optB86b-vdW on r2SCAN geometries run on Ti (space group No. 194), diffusion of interstitial Zn (remark: the same calculation in r2SCAN missed its lab check) finished: highest saddle-point energy relative to the substitutional solute = 2.69 eV